Computed values

HSE06 run on Rb₂CuTaSe₄ (Fddd, no. 70) finished: calculated minimum direct band gap = 3.07 eV
r2SCAN+rVV10 run on ordered CuTe₀.₇₅S₀.₂₅ (Pmn2₁, no. 31) finished: K_0 = 68 GPa
r2SCAN run on Zr9Re4O3 (P63/mmc) finished: volume per atom = 16.9 Å³/atom
r2SCAN run on Co₂AlSi(110) (Fm3̄m, no. 225) finished: surface formation energy = 1.95 J/m2